Simulation summary

## MnP2V (Pmc21)
r2SCAN meta-GGA results
V 3d PDOS per atom integrated over occupied states: 4.0
centre of gravity of the occupied V 3d states with respect to the Fermi energy: -2.42 eV
Mn 3d PDOS per atom integrated over occupied states: 5.8
centre of gravity of the occupied Mn 3d states with respect to the Fermi energy: -3.13 eV
P 3p PDOS per atom integrated over occupied states: 3.8
centre of gravity of the occupied P 3p states with respect to the Fermi energy: -4.25 eV

## Ba6Br3PRh2 (C2/m)
r2SCAN+rVV10 results
Ba 5p PDOS per atom integrated over occupied states: 6.0
DOS-weighted average of E − E_VBM over occupied Ba 5p states: -13.07 eV
Rh 4d PDOS per atom integrated over occupied states: 9.2
DOS-weighted average of E − E_VBM over occupied Rh 4d states: -0.71 eV
P 3p PDOS per atom integrated over occupied states: 4.9
DOS-weighted average of E − E_VBM over occupied P 3p states: -0.83 eV

## AcTe6Th (Amm2)
r2SCAN+rVV10 results
Te 5s PDOS per atom integrated over occupied states: 1.8
centre of gravity of the occupied Te 5s states with respect to the Fermi energy: -11.32 eV
Te 5p PDOS per atom integrated over occupied states: 4.2
centre of gravity of the occupied Te 5p states with respect to the Fermi energy: -2.99 eV

## MnNi6Rh2 (C2/m)
r2SCAN meta-GGA results
Mn 3d PDOS per atom integrated over occupied states: 5.6
centre of gravity of the occupied Mn 3d states with respect to the Fermi energy: -2.60 eV
Ni 3d PDOS per atom integrated over occupied states: 8.8
centre of gravity of the occupied Ni 3d states with respect to the Fermi energy: -2.19 eV
Rh 4d PDOS per atom integrated over occupied states: 8.4
centre of gravity of the occupied Rh 4d states with respect to the Fermi energy: -2.93 eV

## MoO6Y3 (R-3)
r2SCAN+U results
Y 4d PDOS per atom integrated over occupied states: 1.2
DOS-weighted average of E − E_VBM over occupied Y 4d states: -3.85 eV
Mo 4d PDOS per atom integrated over occupied states: 4.1
DOS-weighted average of E − E_VBM over occupied Mo 4d states: -2.60 eV
O 2p PDOS per atom integrated over occupied states: 5.0
DOS-weighted average of E − E_VBM over occupied O 2p states: -3.36 eV

## ScPS (P4/nmm)
r2SCAN meta-GGA results
Sc 3d PDOS per atom integrated over occupied states: 1.8
P 3p PDOS per atom integrated over occupied states: 3.5
S 3p PDOS per atom integrated over occupied states: 4.7
centre of gravity of the occupied S 3p states with respect to the Fermi energy: -3.05 eV

## Sc8IrAl2 (Immm)
r2SCAN meta-GGA results
Sc 3d PDOS per atom integrated over occupied states: 1.9
centre of gravity of the occupied Sc 3d states with respect to the Fermi energy: -1.48 eV
Ir 5d PDOS per atom integrated over occupied states: 8.0
centre of gravity of the occupied Ir 5d states with respect to the Fermi energy: -3.35 eV
Al 3p PDOS per atom integrated over occupied states: 2.9
centre of gravity of the occupied Al 3p states with respect to the Fermi energy: -1.94 eV

## perovskite F3KNi (Pm-3m)
r2SCAN+U results
K 3p PDOS per atom integrated over occupied states: 6.0
DOS-weighted average of E − E_VBM over occupied K 3p states: -10.35 eV
Ni 3d PDOS per atom integrated over occupied states: 8.1
DOS-weighted average of E − E_VBM over occupied Ni 3d states: -1.42 eV
F 2p PDOS per atom integrated over occupied states: 5.8
DOS-weighted average of E − E_VBM over occupied F 2p states: -2.49 eV

## RbPt2Te3 (R-3m)
r2SCAN+rVV10 results
Rb 4p PDOS per atom integrated over occupied states: 6.0
DOS-weighted average of E − E_VBM over occupied Rb 4p states: -11.45 eV
Pt 5d PDOS per atom integrated over occupied states: 9.0
DOS-weighted average of E − E_VBM over occupied Pt 5d states: -2.99 eV
Te 5s PDOS per atom integrated over occupied states: 1.8
DOS-weighted average of E − E_VBM over occupied Te 5s states: -11.43 eV

## CoNpS3Tl (Cmcm)
r2SCAN meta-GGA results
Tl 6s PDOS per atom integrated over occupied states: 1.9
DOS-weighted average of E − E_VBM over occupied Tl 6s states: -5.05 eV
Tl 6p PDOS per atom integrated over occupied states: 0.8
Co 3d PDOS per atom integrated over occupied states: 7.6
DOS-weighted average of E − E_VBM over occupied Co 3d states: -2.15 eV
Np 6d PDOS per atom integrated over occupied states: 2.4

## AuIrLa2 (R-3m)
r2SCAN meta-GGA results
La 5d PDOS per atom integrated over occupied states: 2.1
centre of gravity of the occupied La 5d states with respect to the Fermi energy: -2.58 eV
La 4f PDOS per atom integrated over occupied states: 0.2
centre of gravity of the occupied La 4f states with respect to the Fermi energy: -2.21 eV
Ir 5d PDOS per atom integrated over occupied states: 8.1
centre of gravity of the occupied Ir 5d states with respect to the Fermi energy: -2.47 eV

## C17H13NO2 (P21)
r2SCAN+rVV10 results
C 2p PDOS per atom integrated over occupied states: 2.8
DOS-weighted average of E − E_VBM over occupied C 2p states: -4.94 eV
H 1s PDOS per atom integrated over occupied states: 0.7
DOS-weighted average of E − E_VBM over occupied H 1s states: -5.44 eV
O 2p PDOS per atom integrated over occupied states: 4.4
DOS-weighted average of E − E_VBM over occupied O 2p states: -3.83 eV

## Cs3CuF7 (P4/mbm)
r2SCAN meta-GGA results
Cs 5p PDOS per atom integrated over occupied states: 5.9
centre of gravity of the occupied Cs 5p states with respect to the Fermi energy: -5.11 eV
Cu 3d PDOS per atom integrated over occupied states: 8.6
centre of gravity of the occupied Cu 3d states with respect to the Fermi energy: -4.42 eV
F 2p PDOS per atom integrated over occupied states: 5.6
centre of gravity of the occupied F 2p states with respect to the Fermi energy: -2.09 eV

## Ru2CrGe (P4/mmm)
r2SCAN meta-GGA results
Ge 4p PDOS per atom integrated over occupied states: 2.7
centre of gravity of the occupied Ge 4p states with respect to the Fermi energy: -4.61 eV

## TaMoCo4 (F-43m)
r2SCAN meta-GGA results
Ta 5d PDOS per atom integrated over occupied states: 4.1
centre of gravity of the occupied Ta 5d states with respect to the Fermi energy: -2.65 eV
Mo 4d PDOS per atom integrated over occupied states: 5.5
centre of gravity of the occupied Mo 4d states with respect to the Fermi energy: -2.33 eV
Co 3d PDOS per atom integrated over occupied states: 7.7
centre of gravity of the occupied Co 3d states with respect to the Fermi energy: -2.88 eV

## Tl2(HF2)2F (P-1)
r2SCAN meta-GGA results
Tl 6s PDOS per atom integrated over occupied states: 1.4
DOS-weighted average of E − E_VBM over occupied Tl 6s states: -2.33 eV
Tl 6p PDOS per atom integrated over occupied states: 0.6
DOS-weighted average of E − E_VBM over occupied Tl 6p states: -2.90 eV
H 1s PDOS per atom integrated over occupied states: 0.3
DOS-weighted average of E − E_VBM over occupied H 1s states: -6.59 eV